DFT results

| Crystal | Symmetry | Functional | Remark | Result |
|---|---|---|---|---|
| intermetallic MnRuIrBe | P4mm | r2SCANh | the magnetic order is undecided | largest atomic moment 3.63 μB; magnetisation 0.63 T; lead of parallel spins over the best other order 13 meV per magnetic atom |
| Rb2Ba2OTe2 | I4/mmm | r²SCAN | - | energy of formation -1.90 eV per atom |
| manganese hafnium selenide (Mn$_{2}$HfSe$_{4}$) | P2/c | r2SCAN+rVV10 | - | largest atomic moment 4.30 μB; magnetisation 0.00 T; lead of parallel spins over the best other order -131 meV per magnetic atom |
| Ba$_{5}$CuC$_{2}$O$_{2}$ | Pm | r²SCAN | - | energy of formation -1.11 eV per atom |